First-principles data

A surface Al atom (bonded to 8 Al, and to C of the adsorbate; level with the adsorbate-free surface's top heavy atom; one of 2 alike) beside the adsorbed product of the step Co(C5H5)(CO)* → Co(C5H5)* + CO* (earlier: CoCp(CO)2 dissociates at its bond to CO) on pristine aluminum (111) substrate (coverage = 0.91/nm2) was studied in r2SCAN+rVV10 (remark: the product may have lower forms), where its shortest bond length Al-Al equals 2.70 Å, its longest bond length Al-Al equals 2.86 Å and its bond length Al-C (to the adsorbate) equals 2.10 Å.